Simulation summary

At the r²SCAN+rVV10 level, trigonal Rb3LiMg2Cl8 in P-3m1, no. 164 shows a distance between the nearest magnesium and chlorine atoms of 2.28 Å, a distance between the nearest lithium and chlorine atoms of 2.55 Å and a distance between the nearest rubidium and chlorine atoms of 3.09 Å.

According to r²SCAN+rVV10, orthorhombic Sr3ScAs3 in Pnma, no. 62 has a principal component of the electric field gradient at the scandium site of -0.88 ×10²¹ V/m², a scandium electric field gradient (EFG) asymmetry parameter of 0.93, a Sc NQCC (absolute value) of 4.66 MHz and a highest nuclear quadrupole resonance frequency of scandium of 0.906 MHz.

According to r²SCAN+rVV10, monoclinic ZrSe2Br2 in C2/m, no. 12 has a calculated smallest valence-to-conduction band separation at the same k-point of 1.37 eV.

At the r²SCAN+rVV10 level, orthorhombic C5H6ClN3O in Pnma, no. 62 shows an electron effective mass along b of 2.3 m_0, an effective mass of electrons along the crystallographic a axis of 21 m_0 and an electron effective mass along c of 27 m_0.

At the DFT (r2SCAN) level, LaPaN2Se in I4mm shows a distance between the nearest protactinium and nitrogen atoms of 2.19 Å, a distance between the nearest lanthanum and nitrogen atoms of 2.43 Å and a distance between the nearest lanthanum and selenium atoms of 3.40 Å.

According to DFT (r2SCAN), beta-pentalithium aluminate has a b-axis hole effective mass of 3.2 m_0, an effective mass of holes in the a direction of 4.5 m_0 and a mh* (∥ c) of 25 m_0.

According to DFT (r2SCAN), orthorhombic Zr7Co2Se2 in Imm2, no. 44 has a heat of formation of -0.7 eV atom⁻¹.

At the GW (G0W0 from HSE06) level, tetragonal CuIn2PS2 in I-4m2, no. 119 shows a quasiparticle weight at the valence band maximum of 0.74 and a renormalisation factor Z at the conduction-band minimum of 0.80.